Calculated properties

r²SCAN on HSE06 geometries gives a substitutional nickel dopant (Ni_C) in C (space group Fd3̄m, #227) (charge -1, spin 3/2, about Td symmetry, nucleus: C with 4 C at 1.54 to 1.55 Å, 2.95 Å from the atom with the most spin, mean of 12 alike) (remark: in a test radical the isotropic part was over 25% off the all-electron value) a ¹³C isotropic hyperfine parameter a_iso of 2.84 MHz and a dipolar ¹³C hyperfine coupling constant T (A∥ = a_iso + 2T) of 0.41 MHz.